Simulation summary

Crystal; Space group; System; Theory; Result
Si2CSn; Ama2, orthorhombic; -; r2SCAN; "lattice parameter a 3.190 Å; length of lattice vector b 11.07 Å; cell length c 7.794 Å; crystal density 4.510 g/cm3; mean nearest-neighbour distance 1.990 Å"
K2CaCl4; I4/mmm; on the lattice of K2CaBr4; HSE06; computed electronic band gap 5.6 eV
VAu; P4/mmm; -; AM05; "DOS within ~0.2 eV of E_F 1.322 states/eV per atom; Fermi-surface average of v_F 3.342 10⁵ m/s"
W2Hf3Se9Te; P3m1, trigonal; -; r2SCAN; DOS within ~0.4 eV of E_F 0.266 states/eV per atom
CdPt5Si; P4/mmm, tetragonal; -; r2SCAN; bulk elastic modulus 213 GPa
C7H10N2O2; P-1, triclinic; -; DD-r²SCANH; computed electronic band gap 8.2 eV
TiCo2Al2; R3m; -; PBEsol; "DOS within ~0.2 eV of E_F 0.952 states/eV per atom; spin polarization near E_F -21.44 %; largest on-site spin moment 0.690 Bohr magnetons"
CoRbF3; P-3m1, trigonal; -; PBE+U; "lattice parameter a 6.004 Å; cell length c 14.68 Å"
SnZn3Se4; I-42m, tetragonal; -; PBEsol; computed lowest direct band-gap energy E_dir 1.453 eV
NbTaZr2Ge2; Immm, orthorhombic; +1.2% equibiaxial strain in (001); PET-OMAD-S (machine-learned potential); "E_strained − E_unstrained 4.247 meV per atom; average of the two in-plane principal stresses (tension taken as positive) 3.007 GPa"
Cd3ZnSeTe3; P3m1; -; LDA; volume per atom 30 Å³/atom
ordered SnS0.2Te0.8; R-3m, rhombohedral; at 8 GPa; r2SCAN; "lattice parameter a 4.252 Å; cell length c 51.44 Å; crystal density 7.027 g/cm3; mean nearest-neighbour distance 2.975 Å; shortest S–neighbor distance in the first coordination shell 2.824 Å; longest S bond length in the first coordination shell 2.824 Å"